Computed values

## (0 1 0) orthorhombic CsGdZnSe3 surface (Cmcm), another termination
r²SCAN+rVV10 results
surface energy: 0.47 J/m^2

## tetragonal Sc11Mg4Hf5As20 (I4/m)
r2SCAN results
bulk modulus K: 93 GPa

## rhombohedral Ga3P6N13 (R3m)
r2SCAN results
average volume per atom: 11.5 Å3/atom

## tetragonal ordered Sr0.5Ca0.5BeO2 (I-4)
evGW0 results
computed energy band gap: 7.87 eV

## monoclinic LuCu3O6 (C2/m)
r2SCAN results
ρ: 6.87 g cm⁻³
energy above the lowest-energy combination of other phases: 67 meV/atom
cohesive energy per atom: 4.72 eV per atom

## orthorhombic TiCoGe (Pnma)
r2SCAN results
bulk modulus K: 158 GPa

## cubic In2Ge2O7, neutral V_O center
r2SCAN results
vacancy formation energy of the most electronegative element: 4.58 eV
M_tot(with vacancy) − M_tot(pristine): 0.00 μB

## LiBaGa2AlN4 (I4/m)
r²SCAN+rVV10 results
ρ: 5.43 g cm⁻³
energy above the lowest-energy combination of other phases: 27 meV/atom
cohesive energy per atom: 4.57 eV per atom

## orthorhombic GaSi3C3N (Pmm2)
G₀W₀@r²SCAN (with r²SCAN's spin-orbit coupling added) results
computed G0W0+SOC direct band gap: 2.79 eV
computed direct QP gap minus fundamental QP gap (G_0W_0, SOC included): 0.15 eV

## orthorhombic KGa3O5 (Pna21)
r2SCAN results
average volume per atom: 14.3 Å3/atom

## orthorhombic ZnInAl4As5Te (Pmc21)
r2SCAN results
r2SCAN high-frequency relative permittivity: 8.68

## tetragonal LiHg2InS4 (I-4)
r²SCAN+rVV10 results
hydrogenic donor ionization energy ED: 15.1 meV
donor Bohr radius: 35.7 Å
effective static dielectric constant seen by a point charge: 13.4